[r2SCAN] RhTa5 (No. 123): states at Fermi level with spin-orbit coupling = 0.79 per eV per atom, cohesive energy with spin-orbit coupling = 7.35 eV/atom
[r2SCAN] AgAl4Ga (No. 11): volume = 16.4 Å³/atom
[r2SCAN] CuInPd (No. 107): nearest neighbours (Pd–Cu) = 2.69 Å, nearest neighbours (Cu–In) = 2.75 Å
[r²SCAN+U] low-temperature clinopyroxene LiO6Si2V: elastic constant (C44) = 92.1 GPa, elastic constant (C55) = 83.4 GPa, elastic constant (C66) = 85.5 GPa, elastic constant (C15) = -4.3 GPa, elastic constant (C25) = 11.1 GPa, elastic constant (C35) = -24.9 GPa